Ba2RhPt [Amm2, No. 38] by r2SCAN meta-GGA => unscreened Drude plasma energy 3.12 eV, smallest principal Drude plasma energy ħω_p 1.93 eV, lowest plasmon frequency 7.20 eV, solar absorptance α_s (opaque) 57 %, daylight transmittance of a 10 nm film 34 %, hyperbolic window width 0.00 eV
Y2Ag2In3 [C2/m, No. 12] by r2SCAN meta-GGA => unscreened Drude plasma energy 3.79 eV, smallest principal Drude plasma energy ħω_p 3.38 eV, lowest plasmon frequency 12.03 eV, LSPR quality factor −ε′/ε″ (λ = 633 nm) 0.23, solar absorptance α_s (opaque) 40 %, daylight transmittance of a 10 nm film 26 %
IrCuZn [P3m1] by r2SCAN meta-GGA => unscreened Drude plasma energy 6.39 eV, smallest principal Drude plasma energy ħω_p 5.68 eV, lowest plasmon frequency 13.01 eV, LSPR quality factor −ε′/ε″ (λ = 633 nm) 0.15, solar absorptance α_s (opaque) 35 %, daylight transmittance of a 10 nm film 16 %
Mg2Ag2Al [Immm] by r2SCAN meta-GGA => unscreened Drude plasma energy 6.62 eV, smallest principal Drude plasma energy ħω_p 5.25 eV, lowest plasmon frequency 10.42 eV, LSPR quality factor −ε′/ε″ (λ = 633 nm) 0.28, solar absorptance α_s (opaque) 26 %, daylight transmittance of a 10 nm film 20 %
Y4CTe2S [P2/m, No. 10] by r2SCAN meta-GGA => unscreened Drude plasma energy 2.67 eV, smallest principal Drude plasma energy ħω_p 1.72 eV, lowest plasmon frequency 16.33 eV, solar absorptance α_s (opaque) 64 %, daylight transmittance of a 10 nm film 49 %, hyperbolic window width 0.03 eV
Sn3As2P [I4/mmm, No. 139] by r2SCAN meta-GGA => unscreened Drude plasma energy 8.56 eV, smallest principal Drude plasma energy ħω_p 8.41 eV, lowest plasmon frequency 16.14 eV, LSPR quality factor −ε′/ε″ (λ = 633 nm) 0.10, solar absorptance α_s (opaque) 27 %, daylight transmittance of a 10 nm film 9 %
Sr2Mg12Ag5 [R-3m, No. 166] by r2SCAN meta-GGA => unscreened Drude plasma energy 4.15 eV, smallest principal Drude plasma energy ħω_p 3.96 eV, lowest plasmon frequency 9.16 eV, LSPR quality factor −ε′/ε″ (λ = 633 nm) 1.1, solar absorptance α_s (opaque) 22 %, daylight transmittance of a 10 nm film 32 %
Hf4IrCu [Cmmm, No. 65] by r2SCAN meta-GGA => unscreened Drude plasma energy 3.33 eV, smallest principal Drude plasma energy ħω_p 3.23 eV, lowest plasmon frequency 16.20 eV, solar absorptance α_s (opaque) 40 %, daylight transmittance of a 10 nm film 20 %, hyperbolic window width 0.00 eV
CeCu2In [Fm-3m, No. 225] by r2SCAN meta-GGA => unscreened Drude plasma energy 3.35 eV, lowest plasmon frequency 12.71 eV, LSPR quality factor −ε′/ε″ (λ = 633 nm) 0.34, solar absorptance α_s (opaque) 44 %, daylight transmittance of a 10 nm film 43 %, absorptive part ε_2 of the interband dielectric function averaged from 800 to 2500 nm 41
RhIrPt2 [I-4m2, No. 119] by r2SCAN meta-GGA => unscreened Drude plasma energy 7.23 eV, smallest principal Drude plasma energy ħω_p 5.67 eV, LSPR quality factor −ε′/ε″ (λ = 633 nm) 0.99, solar absorptance α_s (opaque) 18 %, daylight transmittance of a 10 nm film 11 %, hyperbolic window width 0.00 eV
Sr3Zn4Sn4 [Immm] by r2SCAN meta-GGA => unscreened Drude plasma energy 3.66 eV, smallest principal Drude plasma energy ħω_p 2.00 eV, lowest plasmon frequency 11.50 eV, LSPR quality factor −ε′/ε″ (λ = 633 nm) 0.06, solar absorptance α_s (opaque) 45 %, daylight transmittance of a 10 nm film 28 %
Ni5Cu3Zn3 [P1, No. 1] by r2SCAN meta-GGA => unscreened Drude plasma energy 4.54 eV, smallest principal Drude plasma energy ħω_p 4.08 eV, lowest plasmon frequency 11.20 eV, LSPR quality factor −ε′/ε″ (λ = 633 nm) 0.40, solar absorptance α_s (opaque) 35 %, daylight transmittance of a 10 nm film 26 %
CuGeP2 [I-42d, No. 122] by r2SCAN meta-GGA => unscreened Drude plasma energy 4.41 eV, smallest principal Drude plasma energy ħω_p 4.28 eV, lowest plasmon frequency 1.93 eV, width Δ(ħω) of the transparency band above the plasmon 0.00 eV, solar absorptance α_s (opaque) 52 %, daylight transmittance of a 10 nm film 73 %
Sm2Rh3Ge [R-3m] by r2SCAN meta-GGA => unscreened Drude plasma energy 4.46 eV, smallest principal Drude plasma energy ħω_p 3.74 eV, lowest plasmon frequency 13.03 eV, LSPR quality factor −ε′/ε″ (λ = 633 nm) 0.04, solar absorptance α_s (opaque) 40 %, daylight transmittance of a 10 nm film 20 %
Ni8Ir [I4/mmm] by r2SCAN meta-GGA => unscreened Drude plasma energy 5.68 eV, smallest principal Drude plasma energy ħω_p 5.60 eV, LSPR quality factor −ε′/ε″ (λ = 633 nm) 0.60, solar absorptance α_s (opaque) 27 %, daylight transmittance of a 10 nm film 17 %, hyperbolic window width 0.00 eV
Ba3Pd7Sn2 [R-3m, No. 166] by r2SCAN meta-GGA => unscreened Drude plasma energy 3.17 eV, smallest principal Drude plasma energy ħω_p 2.55 eV, lowest plasmon frequency 9.77 eV, solar absorptance α_s (opaque) 46 %, daylight transmittance of a 10 nm film 29 %, hyperbolic window width 0.00 eV
Mn4InGaC2 [P-6m2, No. 187] by r2SCAN meta-GGA => unscreened Drude plasma energy 2.36 eV, smallest principal Drude plasma energy ħω_p 1.58 eV, lowest plasmon frequency 12.57 eV, solar absorptance α_s (opaque) 46 %, daylight transmittance of a 10 nm film 19 %, hyperbolic window width 0.00 eV
Hf2GaAl3 [R-3m, No. 166] by r2SCAN meta-GGA => unscreened Drude plasma energy 2.35 eV, smallest principal Drude plasma energy ħω_p 2.27 eV, lowest plasmon frequency 17.06 eV, solar absorptance α_s (opaque) 42 %, daylight transmittance of a 10 nm film 15 %, hyperbolic window width 0.00 eV
La4Te7 [P-42m] by r2SCAN+rVV10 => unscreened Drude plasma energy 3.48 eV, smallest principal Drude plasma energy ħω_p 0.66 eV, lowest plasmon frequency 1.36 eV, width Δ(ħω) of the transparency band above the plasmon 0.10 eV, solar absorptance α_s (opaque) 63 %, daylight transmittance of a 10 nm film 62 %
TiWN2 [P4/mmm, No. 123] by r2SCAN meta-GGA => unscreened Drude plasma energy 8.89 eV, smallest principal Drude plasma energy ħω_p 8.32 eV, lowest plasmon frequency 16.81 eV, LSPR quality factor −ε′/ε″ (λ = 633 nm) 3.4, solar absorptance α_s (opaque) 13 %, daylight transmittance of a 10 nm film 35 %
ZrTa6C3S6 [C2/m, No. 12] by r2SCAN meta-GGA => unscreened Drude plasma energy 3.02 eV, smallest principal Drude plasma energy ħω_p 2.06 eV, lowest plasmon frequency 22.02 eV, solar absorptance α_s (opaque) 50 %, daylight transmittance of a 10 nm film 45 %, hyperbolic window width 0.00 eV
Ti3InN [C2/m, No. 12] by r2SCAN meta-GGA => unscreened Drude plasma energy 2.35 eV, smallest principal Drude plasma energy ħω_p 2.06 eV, lowest plasmon frequency 14.25 eV, solar absorptance α_s (opaque) 45 %, daylight transmittance of a 10 nm film 23 %, hyperbolic window width 0.00 eV
Mg2GaAl2 [Cmmm, No. 65] by r2SCAN meta-GGA => unscreened Drude plasma energy 8.96 eV, smallest principal Drude plasma energy ħω_p 8.47 eV, lowest plasmon frequency 13.65 eV, LSPR quality factor −ε′/ε″ (λ = 633 nm) 1.5, solar absorptance α_s (opaque) 16 %, daylight transmittance of a 10 nm film 12 %
Sc6Pt5Ga [P2/m, No. 10] by r2SCAN meta-GGA => unscreened Drude plasma energy 4.90 eV, smallest principal Drude plasma energy ħω_p 4.52 eV, lowest plasmon frequency 12.88 eV, LSPR quality factor −ε′/ε″ (λ = 633 nm) 0.66, solar absorptance α_s (opaque) 39 %, daylight transmittance of a 10 nm film 51 %
SnP2 [Pa-3, No. 205] by r2SCAN meta-GGA => unscreened Drude plasma energy 3.05 eV, lowest plasmon frequency 17.08 eV, solar absorptance α_s (opaque) 55 %, daylight transmittance of a 10 nm film 22 %, absorptive part ε_2 of the interband dielectric function averaged from 800 to 2500 nm 13
CuZnSeS [R3m] by r2SCAN meta-GGA => unscreened Drude plasma energy 3.66 eV, smallest principal Drude plasma energy ħω_p 3.27 eV, lowest plasmon frequency 1.95 eV, width Δ(ħω) of the transparency band above the plasmon 2.05 eV, solar absorptance α_s (opaque) 52 %, daylight transmittance of a 10 nm film 90 %
Ti8MnCu3 [P4/mmm, No. 123] by r2SCAN meta-GGA => unscreened Drude plasma energy 3.04 eV, smallest principal Drude plasma energy ħω_p 2.09 eV, lowest plasmon frequency 15.59 eV, LSPR quality factor −ε′/ε″ (λ = 633 nm) 0.08, solar absorptance α_s (opaque) 40 %, daylight transmittance of a 10 nm film 19 %
CaEuCu2Sb2 [P-3m1, No. 164] by r2SCAN meta-GGA => unscreened Drude plasma energy 1.35 eV, smallest principal Drude plasma energy ħω_p 0.65 eV, lowest plasmon frequency 12.89 eV, solar absorptance α_s (opaque) 58 %, daylight transmittance of a 10 nm film 18 %, hyperbolic window width 0.00 eV
SrAgSb2 [Pnma, No. 62] by r2SCAN+rVV10 => unscreened Drude plasma energy 2.96 eV, smallest principal Drude plasma energy ħω_p 2.36 eV, lowest plasmon frequency 12.66 eV, solar absorptance α_s (opaque) 52 %, daylight transmittance of a 10 nm film 40 %, hyperbolic window width 0.00 eV
YRuSn3 [I4mm] by r2SCAN meta-GGA => unscreened Drude plasma energy 3.62 eV, smallest principal Drude plasma energy ħω_p 3.11 eV, lowest plasmon frequency 14.67 eV, solar absorptance α_s (opaque) 44 %, daylight transmittance of a 10 nm film 21 %, hyperbolic window width 0.00 eV
Ti3N [R-3c, No. 167] by r2SCAN meta-GGA => unscreened Drude plasma energy 2.78 eV, smallest principal Drude plasma energy ħω_p 2.40 eV, lowest plasmon frequency 13.73 eV, solar absorptance α_s (opaque) 45 %, daylight transmittance of a 10 nm film 22 %, hyperbolic window width 0.00 eV
Sn5Sb4Te [Immm] by r2SCAN+rVV10 => unscreened Drude plasma energy 7.65 eV, smallest principal Drude plasma energy ħω_p 7.29 eV, lowest plasmon frequency 14.81 eV, LSPR quality factor −ε′/ε″ (λ = 633 nm) 0.89, solar absorptance α_s (opaque) 20 %, daylight transmittance of a 10 nm film 13 %